Simulation summary

Al6N5P (space group P3m1), neutral N vacancy (site 5 of 5), 36-atom cell / PBEsol / density of states N(E) averaged over approximately E_F ± 0.4 eV 0.167 states/eV per atom
(100)-oriented NbTaP₂ surface (space group No. 44), t_film = 5.0 Å / PBEsol / WF 4.58 eV
Mo₂WTa (space group No. 225) / PBE / wavenumber of the lowest-lying optical phonon at the Brillouin zone centre (negative if imaginary) 161.1 cm⁻¹
(111)-oriented In₃La surface (space group No. 221), t_film = 5.4 Å / revPBE / WF 3.26 eV
SnAlAg₆ (space group No. 25), neutral silver vacancy defect (Vac(Ag)) (site 3 of 4), 32-atom supercell / r2SCAN / density of states N(E) averaged over approximately E_F ± 0.4 eV 0.295 states/eV per atom
MnCoSeTe (space group P3m1), (11-20) surface, 8.0 Å film / PBE (remark: doubtful) / WF 4.68 eV
Ti8C5 (space group R-3m), neutral C vacancy (site 3 of 3), 26-atom cell, Ti-rich / PBE / formation enthalpy -0.07 eV
Ge₃CSi₁₂ (space group No. 119) / PET-MAD-S 1.6 (machine-learned potential) / E_mix (ref. GeSi₃ and CSi₃, both P-4m2) 63.33 meV per atom
RuIr6 (space group C2/m), neutral Ir vacancy (next to 10 Ir and 2 Ru), 28-atom cell, Ru-rich / PW91 (remark: doubtful: it includes the strain energy of another functional's geometry) / formation enthalpy 1.84 eV
ZnCd₄MgSe₆ (space group No. 6), selenium-site antimony (Sb(Se)) (site 2 of 6), 1 in every 12 substituted / LDA / substitution energy E_sub 2.09 eV
Ga5As4Sb (space group R3m), (11-20) surface, 8.3 Å film / PBE / IP 4.85 eV
nickeline (NiAs), (11-20)-oriented surface, t_film = 3.6 Å / PBEsol / average nearest-neighbor distance 2.301 Å / slab thickness d between the centres of the outermost atoms 2.309 Å / minimum atomic pair distance r_min 2.301 Å
NbWTe4 (space group P-6m2), Ta substituting for Nb, 25% Ta / SCAN (remark: doubtful: the cells may differ in a second way, such as a distortion that only some of them made, so their differences needn't come from the stated change) / density of states N(E) averaged over approximately E_F ± 0.4 eV 0.412 states/eV per atom
OsCaSrH₆ (space group No. 216), osmium-site ruthenium (Ru(Os)), 1 in every 4 substituted / PBEsol / substitution energy E_sub -0.13 eV
VSi2, (001) film, about 10 Å thick, with Hf for the outermost V / rVV10 / density of states N(E) averaged over approximately E_F ± 0.2 eV 0.607 states/eV per atom
GaInO₂, indium-site cadmium (Cd(In)) in a sheet, 25% Cd-doped / PBEsol+D3(BJ) (remark: doubtful) / net magnetic moment of the simulation cell (spin only) 0.125 μB / largest local spin magnetic moment μ_spin 0.029 μB
Al₂PAs (space group No. 160) / AM05 / calculated bandgap energy 1.32 eV
β-Si3N4 (space group P63/m), In substituting for Si, 8.33% In / MS2 / calculated maximum gap around the Fermi energy 4.195 eV / calculated occupied-unoccupied gap 0.000 eV [lab value: undoped Si3N4 (amorphous): band gap = 5.0 eV (298 K)]
Mo₃S₄Se₂ (space group No. 8) / PBE+D3(BJ) / lattice parameter a 15.32 Å / lattice constant b 3.195 Å / lattice parameter c 7.139 Å / mass density 5.881 g/cm³ / average nearest-neighbor distance 2.427 Å / conventional unit-cell parameter β 111.9 degrees
FeB-type TiSi (space group Pnma), (100) surface, 16.1 Å film / PBE / density of states N(E) averaged over approximately E_F ± 0.2 eV 0.500 states/eV per atom
(11-20)-oriented Bi₂AlGa surface (space group No. 156), t_film = 4.5 Å / PBEsol / conduction band minimum below the vacuum level 3.63 eV
rock-salt SnP (space group Fm-3m), (001) surface, 16.8 Å film / revPBE / WF 4.22 eV
(11-20)-oriented BiAs surface (space group No. 160), t_film = 12.6 Å / PET-OMat-S (machine-learned potential) / surface energy 0.40 J m-2
Ga₂Sc₃N₅ (space group No. 166) / r2SCAN / calculated bandgap energy 1.33 eV